Computed values

formula  space group  method  remark  ΔE$_{mix}$ vs. Fm$\bar{3}$m Tl$_2$SCl$_6$ and Fm$\bar{3}$m Tl$_2$SBr$_6$ [meV atom⁻¹]
Tl$_2$SBr$_2$Cl$_4$  I4/mmm, no. 139  optPBE-vdW  doubtful: the cell and its end members may not have kept one structure  1.668
Tl$_2$SBr$_5$Cl  I4mm, no. 107  LC-ωPBE  doubtful: the cell and its end members may not have kept one structure  2.002